Calculations on Co4Cu3 (P3m1) with DFT (PBEsol) yield a DOS near EF (about ±0.4 eV) of 0.801 states/eV per atom, a spin polarisation in the vicinity of the Fermi level of -49.15 % and a largest local magnetic moment (spin contribution) of 1.643 Bohr magnetons.
With DFT (PBE), we obtain for F_i (q = 0) in Mg4PbP2As2 (P4/mmm) (36-atom simulation cell) (remark: doubtful) a DOS near EF (about ±0.4 eV) of 0.510 states/eV per atom.
Calculations on calcium diantimonide (CaSb2) (P21/m) with DFT (PBEsol) yield a DOS near EF (about ±0.4 eV) of 0.295 states/eV per atom.
Calculations on Ta3Nb2C5 (C2/m) with DFT (r2SCAN) yield a DOS near EF (about ±0.4 eV) of 0.325 states/eV per atom.
With DFT (PBE), we obtain for a neutral Ta vacancy in VTaSe4 (P-6m2) (24-atom cell) a DOS near EF (about ±0.4 eV) of 0.488 states/eV per atom, a spin polarisation in the vicinity of the Fermi level of -14.44 %, a total magnetization of the cell of 3.511 Bohr magnetons and a largest local magnetic moment (spin contribution) of 1.161 Bohr magnetons.
With DFT (PBEsol), we obtain for ordered Zn0.75Cd0.25 (Imm2) a DOS near EF (about ±0.4 eV) of 0.236 states/eV per atom, a ħω_p (directional average) of 8.769 eV and a ρ × λ (directional average) of 9.755 10⁻¹⁶ Ω m².
With rev-vdW-DF2, we obtain for MnNbBr6 (P-31m) (remark: doubtful) a DOS near EF (about ±0.4 eV) of 0.352 states/eV per atom and a spin polarisation in the vicinity of the Fermi level of -42.38 %.
Calculations on θ-tantalum(III) nitride with DFT (PBE) yield a DOS near EF (about ±0.4 eV) of 0.053 states/eV per atom.
With PW91, we obtain for In substituting for Ge (site 4 of 6) in SnGe6Pb (P3m1) (1 in 24) a DOS near EF (about ±0.4 eV) of 0.126 states/eV per atom.
With DFT (r2SCAN), we obtain for Sb_Si in MoSiAs (P4/nmm) (site fraction 1/8) a DOS near EF (about ±0.4 eV) of 0.504 states/eV per atom.
With LAK, we obtain for Ta_Mo in TiMo (Pm-3m) (site fraction 1/16) a DOS near EF (about ±0.4 eV) of 1.414 states/eV per atom.
With DFT (PBE), we obtain for Ru3Cu3Al2 (R-3m) a DOS near EF (about ±0.4 eV) of 0.685 states/eV per atom.
Calculations on Nb2MoSi6 (C222) with optB88-vdW yield a DOS near EF (about ±0.4 eV) of 0.317 states/eV per atom.
Calculations on Zr6C2PN (R3) with DFT (PBEsol) yield a DOS near EF (about ±0.4 eV) of 0.621 states/eV per atom.
With revPBE+D3(BJ), we obtain for Cd3SSe2 (P-3m1) (remark: doubtful) a DOS near EF (about ±0.4 eV) of 0.120 states/eV per atom.
With MS2, we obtain for YGa2 (P6/mmm) a DOS near EF (about ±0.4 eV) of 0.426 states/eV per atom.